K2S5Sn2 (space group No. 15)
functional: HSE06
computed band gap: 2.40 eV
experimental value: band gap = 2.36 eV (monoclinic)